Simulation summary

formula, system, method, remark, result
"SiH3(NEt2) adsorbed on bare cubic TaN(100), distorted", "coverage 0.65 per nm², intact", r2SCAN+rVV10, "the thin slab distorts; the surface is metastable, as it has a lower form; at best metastable, as a reacted form is lower in r2SCAN+rVV10", adsorbate net charge from Bader analysis 0.18 e; Φ(with adsorbate) − Φ(without adsorbate) -0.35 eV
PhSH adsorbed on bare Ru(0001), "coverage 0.99 per nm², intact", r2SCAN+rVV10, "at best metastable, as a reacted form is lower in r2SCAN+rVV10", adsorbate net charge from Bader analysis -0.58 e; Φ(with adsorbate) − Φ(without adsorbate) -1.33 eV
"SiH2(NHtBu)2 adsorbed on TiN(111), with a full layer of O in the places of the next N", "coverage 0.68 per nm², intact", r2SCAN+rVV10, "an idealized termination; at best metastable, as a reacted form is lower in r2SCAN+rVV10; a bond of the surface opens", adsorbate net charge from Bader analysis 0.21 e; Φ(with adsorbate) − Φ(without adsorbate) -1.80 eV
WF₆ adsorbate on the clean (111) surface of palladium, "coverage 0.95 per nm², intact", r2SCAN+rVV10, -, adsorbate net charge from Bader analysis -0.25 e; Φ(with adsorbate) − Φ(without adsorbate) 0.16 eV
"Ru(EtCp)2 adsorbed on bare NiSi(010), in the setting Pnma, whose b is the shortest axis", "coverage 0.44 per nm², intact", r2SCAN+rVV10, "the thin slab distorts; the surface is metastable, as it has a lower form", adsorbate net charge from Bader analysis 0.00 e; Φ(with adsorbate) − Φ(without adsorbate) -0.91 eV
"NH₃/a-Si₃N₄ (4.3 F nm⁻², 4.3 NH nm⁻²)", "coverage 0.86 per nm², intact", r2SCAN+rVV10, "one small patch, and a learned potential made the glass; the surface is metastable, as it has a lower form", adsorbate net charge from Bader analysis 0.03 e; adsorbate-induced shift of the vacuum level -0.69 eV
"N₂O on Si(100)(2×1) with a single NH₂ and a single H on each dimer, the NH₂ groups aligned on one side of the row", "coverage 0.85 per nm², intact", r2SCAN+rVV10, "at best metastable, as a reacted form is lower in r2SCAN+rVV10", adsorbate net charge from Bader analysis -0.02 e; adsorbate-induced shift of the vacuum level -0.05 eV
MoF6 adsorbed on Mo(321) precovered with 10.8 H per nm², 1.11 nm² cell, rev-vdW-DF2, an adsorbed state may be short-lived; a ligand has nearly left the adsorbed molecule, q_ads (Bader) -1.72 e; change in surface work function after adsorption 0.59 eV; highest harmonic vibrational frequency of the adsorbate 661 cm⁻¹
SiI2OH adsorbed on Mo/Si-terminated tetragonal MoSi2(110), -, rev-vdW-DF2, -, q_ads (Bader) -0.48 e; ΔΦ (after minus before adsorption) at one adsorbate per 1.25 nm² 0.00 eV; highest harmonic vibrational frequency of the adsorbate 3704 cm⁻¹
AlBrI₃ adsorbed on Al₃Sc(111) exposing both Al and Sc atoms, -, rev-vdW-DF2, "some starts fell apart, so it may be short-lived", q_ads (Bader) -0.72 e; ΔΦ (after minus before adsorption) at one adsorbate per 1.16 nm² 0.50 eV; highest harmonic vibrational frequency of the adsorbate 413 cm⁻¹
Ti(N(CH3)2)2Cl adsorbed on Al-terminated Al3Ti(110), -, rev-vdW-DF2, -, q_ads (Bader) -0.79 e; ΔΦ (after minus before adsorption) at one adsorbate per 1.4 nm² -0.60 eV; highest harmonic vibrational frequency of the adsorbate 2995 cm⁻¹
AlBr₃ adsorbate on the clean (111) surface of copper, "coverage 1.14 per nm², intact", r2SCAN+rVV10, -, adsorbate net charge from Bader analysis -0.08 e; Φ(with adsorbate) − Φ(without adsorbate) 0.28 eV